{"compound": "Sr2Bi2Te5", "space_group": "P-3m1", "method": "r²SCAN+rVV10", "bulk modulus B0 [GPa]": 32}